First-principles data

the gas-phase protolysis Ta(CH3O)4(NH2) + NH3 → Ta(CH3O)3(NH2)2 + CH3OH
functional: ωB97M-V//ωB97X-D3(BJ)
κ_Eck at 100 °C for the highest-lying TS: 1
κ_Eck at 200 °C for the highest-lying TS: 1
κ_Eck at 300 °C for the highest-lying TS: 1
κ_Eck at 400 °C for the highest-lying TS: 1

vapor-phase ligand metathesis of SiH2Br2 with AlH3 giving SiH3Br and AlH2Br
functional: ωB97M-V//ωB97X-D3(BJ)
κ_Eck at 100 °C for the highest-lying TS: 1
κ_Eck at 200 °C for the highest-lying TS: 1
κ_Eck at 300 °C for the highest-lying TS: 1
κ_Eck at 400 °C for the highest-lying TS: 1

protonolysis reaction SiBr2Cl2(g) + HCl(g) → SiBrCl3(g) + HBr(g)
functional: ωB97M-V//ωB97X-D3(BJ)
κ_Eck at 100 °C for the highest-lying TS: 1.1
κ_Eck at 200 °C for the highest-lying TS: 1.1
κ_Eck at 300 °C for the highest-lying TS: 1
κ_Eck at 400 °C for the highest-lying TS: 1

the gas-phase reaction Hf(CH3O)(MeCp)2(CH3) + cyclo[OSiH2OSiH2OSiH2] → Hf(OSiH2OSiH2OSiH2OCH3)(MeCp)2(CH3), second reactant: a molecular model of a siloxane ring of three Si; surface modeled: silica
functional: ωB97M-V//ωB97X-D3(BJ)
κ_Eck at 100 °C for the highest-lying TS: 1
κ_Eck at 200 °C for the highest-lying TS: 1
κ_Eck at 300 °C for the highest-lying TS: 1
κ_Eck at 400 °C for the highest-lying TS: 1

vapor-phase ligand metathesis of SiBr4 with SiH2I2 giving SiBr3I and SiH2BrI
functional: ωB97M-V//ωB97X-D3(BJ)
κ_Eck at 100 °C for the highest-lying TS: 1
κ_Eck at 200 °C for the highest-lying TS: 1
κ_Eck at 300 °C for the highest-lying TS: 1
κ_Eck at 400 °C for the highest-lying TS: 1

gas-phase reaction MoOF4 + Si(OCH3)(OSiH3)3 → Mo(OSi(OSiH3)3)(CH3O)F4, second reactant: a molecular model of a methoxy group; surface modeled: silica
functional: ωB97M-V//ωB97X-D3(BJ) (ωB97X-V for some structures)
κ_Eck at 100 °C for the highest-lying TS: 1
κ_Eck at 200 °C for the highest-lying TS: 1
κ_Eck at 300 °C for the highest-lying TS: 1
κ_Eck at 400 °C for the highest-lying TS: 1

gas-phase protolysis Rh(EtCp)(chd) + PH3 → Rh(PH2)(chd) + EtCpH, EtCpH: 1-ethylcyclopentadiene, chd: 1,3-cyclohexadiene
functional: ωB97M-V//ωB97X-D3(BJ)
κ_Eck at 100 °C for the highest-lying TS: 1
κ_Eck at 200 °C for the highest-lying TS: 1
κ_Eck at 300 °C for the highest-lying TS: 1
κ_Eck at 400 °C for the highest-lying TS: 1

the gas-phase oxidative addition Pt(CH3)2(CO) + H2O → PtH(CH3)2(OH)(CO)
functional: ωB97M-V//ωB97X-D3(BJ)
κ_Eck at 100 °C for the highest-lying TS: 1.5
κ_Eck at 200 °C for the highest-lying TS: 1.3
κ_Eck at 300 °C for the highest-lying TS: 1.2
κ_Eck at 400 °C for the highest-lying TS: 1.1

the gas-phase protolysis MoO(CH3O)2Cl2 + CH3OH → MoO(CH3O)3Cl + HCl
functional: ωB97M-V//ωB97X-D3(BJ)
κ_Eck at 100 °C for the highest-lying TS: 1
κ_Eck at 200 °C for the highest-lying TS: 1
κ_Eck at 300 °C for the highest-lying TS: 1
κ_Eck at 400 °C for the highest-lying TS: 1

the gas-phase ligand exchange ZnH(C2H5) + SiH4 → ZnH2 + SiH3CH2CH3
functional: ωB97M-V//ωB97X-D3(BJ)
κ_Eck at 100 °C for the highest-lying TS: 1.1
κ_Eck at 200 °C for the highest-lying TS: 1.1
κ_Eck at 300 °C for the highest-lying TS: 1.1
κ_Eck at 400 °C for the highest-lying TS: 1

gas-phase abstraction pathway from IrCl(CO)3 + CH3 to Ir(CO)3 + CH3Cl
functional: ωB97M-V//ωB97X-D3(BJ)
κ_Eck at 100 °C for the highest-lying TS: 1.2
κ_Eck at 200 °C for the highest-lying TS: 1.1
κ_Eck at 300 °C for the highest-lying TS: 1.1
κ_Eck at 400 °C for the highest-lying TS: 1.1

the gas-phase protolysis Ru(OH)2Cl2 + H2O → Ru(OH)3Cl + HCl
functional: ωB97M-V//ωB97X-D3(BJ)
κ_Eck at 100 °C for the highest-lying TS: 1
κ_Eck at 200 °C for the highest-lying TS: 1
κ_Eck at 300 °C for the highest-lying TS: 1
κ_Eck at 400 °C for the highest-lying TS: 1

gas-phase ligand exchange InF3 + Si(CH3)3(N(CH3)2) → In(N(CH3)2)F2 + SiF(CH3)3
functional: ωB97M-V//ωB97X-D3(BJ)
κ_Eck at 100 °C for the highest-lying TS: 1
κ_Eck at 200 °C for the highest-lying TS: 1
κ_Eck at 300 °C for the highest-lying TS: 1
κ_Eck at 400 °C for the highest-lying TS: 1

the gas-phase abstraction AlH(CH3)2 + F → AlH(CH2)(CH3) + HF
functional: ωB97M-V//ωB97X-D3(BJ)
κ_Eck at 100 °C for the highest-lying TS: 1
κ_Eck at 200 °C for the highest-lying TS: 1
κ_Eck at 300 °C for the highest-lying TS: 1
κ_Eck at 400 °C for the highest-lying TS: 1

protonolysis reaction TaBr4F(g) + HF(g) → TaBr3F2(g) + HBr(g)
functional: ωB97M-V//ωB97X-D3(BJ)
κ_Eck at 100 °C for the highest-lying TS: 1
κ_Eck at 200 °C for the highest-lying TS: 1
κ_Eck at 300 °C for the highest-lying TS: 1
κ_Eck at 400 °C for the highest-lying TS: 1

gas-phase abstraction by NH2 from the cobalt complex Co(tmeda)Cl2, yielding Co(CH3N(CH2)CH2CH2N(CH3)CH3)Cl2 and NH3, tmeda: tetramethylethylenediamine
functional: ωB97M-V//ωB97X-D3(BJ)
κ_Eck at 100 °C for the highest-lying TS: 25
κ_Eck at 200 °C for the highest-lying TS: 5.6
κ_Eck at 300 °C for the highest-lying TS: 3
κ_Eck at 400 °C for the highest-lying TS: 2.2

gas-phase silylation Ir(cod)Cp + SiH4 → Ir(SiH3)(cod) + CpH, cod: 1,5-cyclooctadiene
functional: ωB97M-V//ωB97X-D3(BJ)
κ_Eck at 100 °C for the highest-lying TS: 1
κ_Eck at 200 °C for the highest-lying TS: 1
κ_Eck at 300 °C for the highest-lying TS: 1
κ_Eck at 400 °C for the highest-lying TS: 1

vapor-phase ligand metathesis of PtF6 with In(CH3)3 giving Pt(CH3)F5 and In(CH3)2F
functional: ωB97M-V//ωB97X-D3(BJ)
κ_Eck at 100 °C for the highest-lying TS: 1
κ_Eck at 200 °C for the highest-lying TS: 1
κ_Eck at 300 °C for the highest-lying TS: 1
κ_Eck at 400 °C for the highest-lying TS: 1

the gas-phase protolysis Hf(CH3O)(NH2)3 + NH3 → Hf(NH2)4 + CH3OH
functional: ωB97M-V//ωB97X-D3(BJ)
κ_Eck at 100 °C for the highest-lying TS: 1
κ_Eck at 200 °C for the highest-lying TS: 1
κ_Eck at 300 °C for the highest-lying TS: 1
κ_Eck at 400 °C for the highest-lying TS: 1

gas-phase abstraction Pt(CH3)3Cp + O → Pt(CH2)(CH3)2Cp + OH
functional: ωB97M-V//ωB97X-D3(BJ)
κ_Eck at 100 °C for the highest-lying TS: 1.3
κ_Eck at 200 °C for the highest-lying TS: 1.2
κ_Eck at 300 °C for the highest-lying TS: 1.1
κ_Eck at 400 °C for the highest-lying TS: 1.1

gas-phase oxidative addition RhCp(CO) + HF → RhHCpF(CO)
functional: ωB97M-V//ωB97X-D3(BJ)
κ_Eck at 100 °C for the highest-lying TS: 2.1
κ_Eck at 200 °C for the highest-lying TS: 1.6
κ_Eck at 300 °C for the highest-lying TS: 1.4
κ_Eck at 400 °C for the highest-lying TS: 1.3

vapor-phase ligand metathesis of TaH3(CH3O)2 with AlH3 giving TaH4(CH3O) and AlH2(CH3O)
functional: ωB97M-V//ωB97X-D3(BJ)
κ_Eck at 100 °C for the highest-lying TS: 1
κ_Eck at 200 °C for the highest-lying TS: 1
κ_Eck at 300 °C for the highest-lying TS: 1
κ_Eck at 400 °C for the highest-lying TS: 1

gas-phase reaction Hf(MeCp)2(CH3)2 + cyclo[NHSiH2NHSiH2] → Hf(NHSiH2NHSiH2(cyclo[C(CH3)CHCHCHCH]))(MeCp)(CH3)2, second reactant: a molecular model of a silazane ring of two Si; surface modeled: silicon nitride
functional: ωB97M-V//ωB97X-D3(BJ)
κ_Eck at 100 °C for the highest-lying TS: 1
κ_Eck at 200 °C for the highest-lying TS: 1
κ_Eck at 300 °C for the highest-lying TS: 1
κ_Eck at 400 °C for the highest-lying TS: 1

vapor-phase ligand metathesis of RuF5 with SiCl4 giving RuClF4 and SiCl3F
functional: ωB97M-V//ωB97X-D3(BJ)
κ_Eck at 100 °C for the highest-lying TS: 1
κ_Eck at 200 °C for the highest-lying TS: 1
κ_Eck at 300 °C for the highest-lying TS: 1
κ_Eck at 400 °C for the highest-lying TS: 1